Computed values

MoCp(CO)2(NO) adsorbed on Mo(110) precovered with 9.1 NH per nm², slab area 1.75 × 10⁻¹⁴ cm² per cell
functional: optB88-vdW//rev-vdW-DF2
remark: the same calculation in rev-vdW-DF2 missed its lab check on clean surfaces
surface binding energy of the adsorbate, E<sub>b</sub> (negative if bound): -5.00 eV

zincblende gallium(III) antimonide, silicon on the antimony site, charge -1, defect conc. 1E20 cm-3, w/o free-carrier scattering
functional: PBEsol (partly with r2SCAN force constants) + T-matrix and Boltzmann transport
remark: the same calculation in r2SCAN missed its lab check on dopants that give free carriers; the defect's scattering is probably a little low; the host's gap nearly or wholly closes in this functional
relative decrease in lattice thermal conductivity κ<sub>L</sub> at 300 K: 26 %
additional thermal resistivity at 300 K: 12 m K/kW

interstitial hydrogen in amorphous indium gallium zinc oxide (In:Ga:Zn = 2:1:1), site-averaged
functional: HISS + transition-state theory with r2SCAN prefactors
remark: a learned potential made the glass; not checked against measurements; in r2SCAN it would probably ionise first at some sites
log10 rate constant (s⁻¹) at 100 °C for M–H → M′–H transfer over the lowest barrier, q = -1: 1.3
log10 rate constant (s⁻¹) at 250 °C for M–H → M′–H transfer over the lowest barrier, q = -1: 4.7
log10 rate constant (s⁻¹) at 400 °C for M–H → M′–H transfer over the lowest barrier, q = -1: 6.6

bare Ru(0001) surface, reaction RuO4 → RuO3* + O* at a full inhibitor layer of bis(dimethylamino)dimethylsilane (bound by SiMe2(NMe2)2 → SiC6H17N2* + ½ H2; 1.9 per nm²), lateral cell area 1.57 nm², under 10 Pa of gas
functional: transition-state theory on optB88-vdW//r2SCAN+rVV10
remark: not checked against measurements; from a constrained structure, not a true saddle; the inhibitors move aside, over an unknown barrier; with estimated vibrations
log10 of the probability of reaction per gas-surface collision at 250 °C: 0.0